Within r2SCAN+rVV10, C19H19NO (Cc) is found to have a conduction-band effective mass of 2.90 mₑ.
CaAu11Si (C2/m) was studied in r2SCAN, where its ΔE_f equals -0.18 eV per atom.
Ti2V4In3C3 (C2/c) was studied in r2SCAN, where its titanium 3d density of states at the Fermi energy per eV per titanium atom equals 0.70, its vanadium 3d density of states at the Fermi energy per eV per vanadium atom equals 1.22, its indium 5s density of states at the Fermi energy per eV per indium atom equals 0.015, its indium 5p density of states at the Fermi energy per eV per indium atom equals 0.14 and its carbon 2p density of states at the Fermi energy per eV per carbon atom equals 0.042.
Cs2Pd3Te4 (Fmmm) was studied in r2SCAN+rVV10, where its valence-band separation E_v1 − E_v2 equals 0.48 eV.
Li2CaUSe4 (P2/m) was studied in r2SCAN, where its main component V_zz of the EFG tensor at Ca equals 0.63 ×10²¹ V/m², its asymmetry parameter of the electric field gradient at Ca equals 0.45, its modulus of the calcium nuclear quadrupole coupling e²Qq/h equals 0.626 MHz and its max. NQR freq. (Ca) equals 0.131 MHz.
Ti2TaSb (Ama2) was studied in r2SCAN, where its modulus of the antimony nuclear quadrupole coupling e²Qq/h equals 7.63 MHz and its max. NQR freq. (Sb) equals 2.29 MHz.
V2WSi2 (P4/mbm) was studied in r2SCAN, where its mean net atomic charge of V from Bader analysis equals 0.93 e, its mean net atomic charge of W from Bader analysis equals -0.10 e and its mean net atomic charge of Si from Bader analysis equals -0.88 e.
Rb2NbF6 (P-3m1) was studied in r2SCAN, where its mean net atomic charge of Rb from Bader analysis equals 0.92 e, its mean net atomic charge of Nb from Bader analysis equals 2.70 e and its mean net atomic charge of F from Bader analysis equals -0.76 e.